Calculated properties

- H-decorated O vacancy near the interface of amorphous HfO2 on amorphous SiO2, distance from interface 1 into the amorphous HfO2: 5.5 Å: HISS (remark: one site in one model; a lower structure may be missing; the passivant doesn't stay bonded at the defect; not checked against measurements) energy gain on capture of a free H atom (positive if bound) without change of the charge state +2 1.91 eV, E_bind of H (isolated-atom reference, positive = stable against loss of the atom), EF at the amorphous HfO2 VBM 6.41 eV, binding energy Eb referenced to an isolated H atom, positive for a bound state, for the Fermi level at the middle of the amorphous HfO2 band gap 3.24 eV
- W on Ga's site with added H near the interface of amorphous Al2O3 on amorphous InGa3Zn2O8, 6.4 Å into the amorphous InGa3Zn2O8 from interface 1: r²SCAN (remark: one site in one model; includes a wider rearrangement of the stack; an unsure charge correction; not checked against measurements) energy gain on capture of a free H atom (positive if bound) without change of the charge state +3 3.29 eV, E_bind of H (isolated-atom reference, positive = stable against loss of the atom), EF at the amorphous InGa3Zn2O8 VBM 5.00 eV, binding energy Eb referenced to an isolated H atom, positive for a bound state, for the Fermi level at the middle of the amorphous InGa3Zn2O8 band gap 4.15 eV, detachment energy of hydrogen as a free atom when the Fermi level lies at the conduction band edge of amorphous InGa3Zn2O8 3.29 eV
- N on As's site with added H near the interface of Al2O3 on As-terminated In0.5Ga0.5As(001), d = 3.8 Å into In0.5Ga0.5As, interface 1: upper As-term. In0.5Ga0.5As(001)/Al2O3: HSE (remark: one site in one model; not checked against measurements) energy gain on capture of a free H atom (positive if bound) without change of the charge state 0 2.53 eV, energy cost of removing the bound H as a free atom with the Fermi energy at the valence band edge Ev of In0.5Ga0.5As 3.28 eV, H binding energy Eb (free-atom reference, positive if bound, EF at In0.5Ga0.5As midgap) 3.02 eV, E_bind(H) (isolated-atom reference, exothermic positive, EF = E_CBM of In0.5Ga0.5As) 2.76 eV
- Ge_In with added H near the a-HfO2/a-In2O3 interface, distance from interface 1 into the amorphous In2O3: 3.1 Å: r²SCAN (remark: one site in one model; includes a wider rearrangement of the stack; its depth differs with its charge; not checked against measurements) E_bind of H (isolated-atom reference, positive = stable against loss of the atom), EF at the amorphous In2O3 VBM 4.80 eV, binding energy Eb referenced to an isolated H atom, positive for a bound state, for the Fermi level at the middle of the amorphous In2O3 band gap 4.24 eV
- C_O with added H near the a-SiO2/a-InGaZnO4 interface, distance from interface 2 into the amorphous InGaZnO4: 2.2 Å: r²SCAN (remark: one site in one model; includes a wider rearrangement of the stack; an unsure charge correction; not checked against measurements) energy gain on capture of a free H atom (positive if bound) without change of the charge state +3 4.23 eV, energy gain on capture of a free H atom (positive if bound) without change of the charge state +2 2.16 eV
- O dangling bond (backed by one Si) with added H near the interface of amorphous SiO2 on monolayer MoS2, distance from interface 1 into the amorphous SiO2: 1.5 Å: HISS (remark: one site in one model; a lower structure may be missing; the same calculation in HSE06 missed its lab check) E_bind (free H atom reference, >0 = bound), EF = E_VBM of single-layer MoS2 5.71 eV, atomic H binding energy (positive if bound), EF at mid-gap of single-layer MoS2 4.64 eV, Eb relative to an isolated H atom (positive if bound), EF at the conduction-band minimum of monolayer MoS2 3.57 eV
- S on N's site with added H near the interface of Al2O3 on GaN(0001), distance from interface 1 4.1 Å, within GaN, (0001) Ga-face in contact with Al2O3: HISS (remark: one site in one model; not checked against measurements) energy gain on capture of a free H atom (positive if bound) without change of the charge state +1 -0.57 eV, E_bind(H) (isolated-atom reference, exothermic positive, EF = E_CBM of GaN) 1.45 eV
- N dangling bond (two Si back-bonds) carrying added H in the interface region of Si3N4 on polar GaN, amorphous Si3N4 on GaN(000-1) (N face), interface no. 2, 3.4 Å from the interface into the Si3N4: HSE (remark: one site in one model; a lower structure may be missing; a form with H as a separate proton is probably lower; not checked against measurements) energy gain on capture of a free H atom (positive if bound) without change of the charge state 0 4.42 eV
- Si vacancy with added H near the interface of nitrided SiO2 on 4H-SiC(11-20), interface 1, 2.2 Å inside the 4H-SiC: r²SCAN (remark: one site in one model; not checked against measurements) energy gain on capture of a free H atom (positive if bound) without change of the charge state -2 4.30 eV
- H-decorated O vacancy near the interface of amorphous La2O3 on amorphous SiO2, distance from interface 1 into the amorphous La2O3: 3.1 Å: HISS (remark: one site in one model; a lower structure may be missing; the passivant doesn't stay bonded at the defect; includes a wider rearrangement of the stack; not checked against measurements) E_bind of H (isolated-atom reference, positive = stable against loss of the atom), EF at the amorphous La2O3 VBM 6.27 eV, binding energy Eb referenced to an isolated H atom, positive for a bound state, for the Fermi level at the middle of the amorphous La2O3 band gap 3.59 eV
- a Ga vacancy with added H near the interface of amorphous HfO2 on amorphous InGaZnO4, 1.0 Å into the amorphous InGaZnO4 from interface 1: r²SCAN (remark: one site in one model; includes a wider rearrangement of the stack; the defect moves or rebonds away from this site; not checked against measurements) detachment energy of hydrogen as a free atom when the Fermi level lies at the conduction band edge of amorphous InGaZnO4 4.15 eV
- N_O with added H near the a-Al2O3/a-InGaZnO4 interface, distance from interface 2 into the amorphous InGaZnO4: 2.7 Å: HISS (remark: one site in one model; the defect moves or rebonds away from this site; an unsure charge correction; includes a wider rearrangement of the stack; not checked against measurements) energy gain on capture of a free H atom (positive if bound) without change of the charge state +4 3.05 eV
- Ge vacancy with added H near the interface of pseudomorphic Si0.5Ge0.5 on Si(001), within Si0.5Ge0.5, 3.5 Å from interface no. 1: HSE (remark: one site in one model; not checked against measurements) energy gain on capture of a free H atom (positive if bound) without change of the charge state -1 2.80 eV, energy gain on capture of a free H atom (positive if bound) without change of the charge state -2 2.54 eV, H binding energy Eb (free-atom reference, positive if bound, EF at Si0.5Ge0.5 midgap) 2.80 eV, E_bind(H) (isolated-atom reference, exothermic positive, EF = E_CBM of Si0.5Ge0.5) 2.54 eV
- C on O's site with added H near the interface of amorphous Al2O3 on bixbyite In2O3(001), 0.4 Å into the amorphous Al2O3 from interface 1: r²SCAN (remark: one site in one model; includes a wider rearrangement of the stack; not checked against measurements) energy gain on capture of a free H atom (positive if bound) without change of the charge state +3 3.07 eV, energy gain on capture of a free H atom (positive if bound) without change of the charge state +2 3.03 eV, energy gain on capture of a free H atom (positive if bound) without change of the charge state +1 2.88 eV, energy gain on capture of a free H atom (positive if bound) without change of the charge state 0 4.30 eV